Computed values

- reaction POCl₂(g) → PCl₂(g) + O(g): B2GP-PLYP-D3(BJ)//ωB97X-D3(BJ) (remark: not checked against measurements) bond strength (BDE, 0 K) 4.78 eV
- reaction HC₃N(g) → CHCC(g) + N(g), parent molecule: cyanoacetylene: B2GP-PLYP-D3(BJ)//ωB97X-D3(BJ) (remark: not checked against measurements) bond strength (BDE, 0 K) 8.47 eV